the reaction CoCp2* → Co(cyclo[CCHCHCHCH])(Cp)* + H* on Co/Si-terminated CoSi(100) precovered with 14.1 Si per nm², 1.56 nm² cell
functional: harmonic transition-state theory on RPBE//rev-vdW-DF2
remark: may be too fast, as any rise to the separated fragments isn't counted
log10(k1/s⁻¹), forward step, T = 200 °C: 3.3
log10(k1/s⁻¹), forward step, T = 300 °C: 4.9
log10(k1/s⁻¹), forward step, T = 400 °C: 6.1
common logarithm of the reaction probability per molecule striking the surface from the gas at 300 °C: -11.1

CW (#187), migration of the beryllium interstitial
functional: RPBE on r2SCAN geometries
remark: not checked against measurements
migration barrier within the (001) plane: 5.05 eV
upper limit on the migration energy for diffusion in all three dimensions: 6.49 eV
solution energy at the highest saddle point, relative to bulk Be: 5.81 eV

hydroxylated α-Al2O3(0001), with 15.3 bridging OH per nm², reaction O-Al(OMe)2* + H2O → O-Al(OH)(OMe)* + MeOH (co-reactant's ligand exchange; following O-H* + Al(OMe)3 → O-Al(OMe)2* + MeOH; the grafted Al is bonded to one O and two OH of the surface), simulation cell of area 1.37 nm²
functional: transition-state theory on HSE06-D3(BJ)//r2SCAN+rVV10
remark: r2SCAN+rVV10 missed its lab check on barriers; the products lie above the transition state
log10 of the barrier-crossing rate in s⁻¹ per vacant site from the gas phase at 100 °C and 1 Torr: 5.0
log10 of the barrier-crossing rate in s⁻¹ per vacant site from the gas phase at 200 °C and 1 Torr: 4.3
log10 of the barrier-crossing rate in s⁻¹ per vacant site from the gas phase at 300 °C and 1 Torr: 3.9
log10 of the barrier-crossing rate in s⁻¹ per vacant site from the gas phase at 400 °C and 1 Torr: 3.7
base-10 log of the elementary-step rate constant, in s⁻¹, from the adsorbed initial state at 100 °C: 8.6
base-10 log of the elementary-step rate constant, in s⁻¹, from the adsorbed initial state at 200 °C: 9.5

initially bare W(110), after adsorbing 10.6 I per nm², 0.85 nm² cell
functional: r2SCAN+rVV10
remark: a rebuilt layer, which a real surface needn't reach; from a provisional projection
pre-modification mean ICOHP of intact back bonds to W for lifted surface W coordinated by 5 added I: -2.57 eV
modified-surface mean ICOHP for the intact backbonds to W at a lifted surface W atom that binds 5 of the introduced I atoms: -1.86 eV

Pt(111)/w-AlN(0001)/Pt(111) capacitor in short circuit, 8 cation planes thick, fcc Pt strained to fit the film, abrupt single-domain model, with 1/3 H added for each outermost cation at its top interface, polarized toward the top interface, at the interface that the polarization points toward
functional: r2SCAN+rVV10
remark: not checked against measurements; an electrode reconstructed
distance between the film's outermost cation plane and the first electrode plane: 2.40 Å
interface-plane rumpling on the electrode side: 0.15 Å
Q_Bader/A of the electrode's nearer half: -6.55 e/nm²
Bader atomic charge averaged over the film's outermost H atoms: -0.06 e
Bader atomic charge averaged over the film's outermost N atoms: -2.36 e
maximum vertical offset Δz of the film's H from its outermost cations (positive toward the electrode): 1.60 Å

short-circuited capacitor of (001)-oriented monoclinic HfO2 (space group P21/c) with (110)-oriented rhodium electrodes, 8-cation-plane film at the polar phase's lattice, twofold axis a ∥ the polar phase's long axis, fcc Rh strained to fit the film, abrupt single-domain
functional: RPBE on r2SCAN+rVV10 geometries
remark: not checked against measurements
through-thickness electric field in the film (absolute value): 0.0 MV/cm

MoI4* → MoI3* + I* step on Si-terminated Mo3Si(110) at a CH3 precoverage of 7.4 nm⁻², A = 1.35 nm²
functional: harmonic transition-state theory on RPBE//rev-vdW-DF2
remark: the layer has a lower arrangement that the search missed; the layer rearranges into a higher form than its reference, and a lower one may exist; any barrier to entering the layer is left out; only an estimate, as no saddle converged; may be too fast, as any rise to the separated fragments isn't counted
common logarithm of the reaction probability per surface collision from the gas phase at 300 °C, layer blocking not included: -23.7

Cl-covered Si0.5Ge0.5(100)(2×1) (two Cl per dimer, one on each atom), one impact of a neutral 25 eV Ne atom, normal incidence, aimed 0.1 Å from the highest Si atom, on a line passing 0.64 Å from an Cl 1.9 Å above the top and 0.10 Å from an Si at the top, slab at 0 K
functional: r2SCAN molecular dynamics
remark: one trajectory, not a mean
maximum depth d_max of Ne below the topmost host atom (negative above it): -2.49 Å
projectile–Cl distance of closest approach: 1.37 Å
projectile–Ge distance of closest approach: 2.69 Å
projectile–Si distance of closest approach: 2.74 Å
peak recoil kinetic energy of any single Si atom in the slab: 2.63 eV
peak recoil kinetic energy of any single Ge atom in the slab: 1.47 eV

m-HfO2, yttrium–lutetium complex (YHf–LuHf), q = -1, S = 1/2, approximately C1 symmetry
functional: DD-PBE0 on HSE06 geometries
remark: this charge is never the stable one
total spin population on the Hf atoms: -0.02 electrons
total spin population on the Lu atoms: 0.00 electrons
total spin population on the O atoms: 1.03 electrons
total spin population on the Y atoms: -0.01 electrons

h-BN, silicon–magnesium complex (SiB–MgB), in the +1 charge state with spin 1/2, roughly C1 point symmetry, at the measured lattice
functional: HSE06
total spin population on the B atoms: 0.02 electrons
total spin population on the Mg atoms: 0.00 electrons
total spin population on the N atoms: 0.97 electrons
total spin population on the Si atoms: 0.01 electrons

polar orthorhombic HfO2 (space group Pca2_1) with 6.25% of the cations replaced by Sr and 6.25% by Mo, unstressed, disorder represented by a single Hf28Sr2Mo2O64 quasirandom cell
functional: LDA
remark: not checked against measurements; uncertain, as one strain is very soft
isotropic aggregate bulk modulus, (KV + KR)/2: 214 GPa
isotropic aggregate shear modulus, (GV + GR)/2: 105 GPa

Ga-Zn-O in the amorphous phase (Ga:Zn at. ratio 1:1), O atom (neighbours Ga at 1.81 Å (which has 4 O), Zn at 1.89 Å (4 O), Zn at 1.95 Å (4 O); 2.65 Å from the defect) at interstitial H (charge -1; as H on metal; nearest metals Zn at 1.6 Å, Zn at 1.7 Å, Ga at 2.8 Å, Ga at 3.3 Å and Zn at 3.4 Å)
functional: LAK ΔSCF on r2SCAN geometries
remark: not checked against measurements; a learned potential made the glass; usually not the lowest form at this charge; includes a lasting rearrangement of the glass; without the cell's charged background, about 0.2 eV higher per unit of positive charge
ΔBE(O 1s) relative to the O mean in the defect-free film: -0.36 eV